Computed values

| Compound | Space group | System | Theory | Result |
|---|---|---|---|---|
| C-for-Si substitution at the (101) twin boundary of C54-TiSi₂ | - | solute coverage 1.24 nm⁻², axes a < b < c | r2SCAN meta-GGA | d_min(C-Si) 1.86 Å; d_min(C-Ti) 2.05 Å; C solute Bader net charge -2.30 e; GB expansion along the plane normal, referenced to the clean GB 0.02 Å |
| Ni2Si | Pnma | interstitial C, most stable site, C next to 2 Si and 4 Ni | r2SCAN meta-GGA | shortest C-Si interatomic distance 1.82 Å; shortest C-Ni interatomic distance 1.91 Å; C offset from the nearest ideal Si position 1.61 Å |
| ruthenium monosilicide | Pm-3m | C at a vacancy trap on the Ru sublattice, 2 Si and 3 Ru around the carbon atom | r2SCAN meta-GGA | shortest C-Si interatomic distance 1.77 Å; shortest C-Ru interatomic distance 2.12 Å; offset of the carbon atom from the closest occupied silicon site (perfect-crystal position) 1.46 Å; distance from C to the nearest Ru vacancy 2.1 Å |